DFT results

Se3 Te5 Ti3 W1 (space group P3m1); r²SCAN+rVV10; density of states N(E) averaged over approximately EF ± 0.4 eV: 0.372 states/eV per atom
Br2 Cl2 Ge1 (space group C2/c), at 1.5 GPa; rev-vdW-DF2; atomic volume: 27.4 Å³/atom
ordered Ba₀.₂₅Sr₀.₅Ca₀.₂₅MgCoGa₂ (space group I4/mmm); DFT-HSE06; density of states N(E) averaged over approximately EF ± 0.4 eV: 0.425 states/eV per atom
ordered Sn₀.₂Ge₀.₄Si₀.₄ (space group Imm2); GFN1-xTB (tight binding); atomic volume: 24.7 Å³/atom
Fe1 Li1 Nb1 Sn1 (space group F4̄3m), (001) biaxial strain, ε = +0.5%; DFT-HSE06; calculated minimum direct band gap: 1.784 eV; elastic strain energy: 0.541 meV atom⁻¹; mean biaxial stress (tension positive): 1.520 GPa
Ag6 Cd1 Ga1 (space group P4/mmm); r²SCAN+SOC; density of states N(E) averaged over approximately EF ± 0.2 eV: 0.292 states/eV per atom
La2Y3PdPt (space group P-1), +0.75% biaxial strain in the (001) plane; N12; density of states N(E) averaged over approximately EF ± 0.4 eV: 1.366 states/eV per atom
Pb4 Se3 Sn1 Te2 (space group I4mm); PET-OMAD-S (machine-learned potential); softest optical mode frequency at q = 0 (negative if unstable): -61.89 cm-1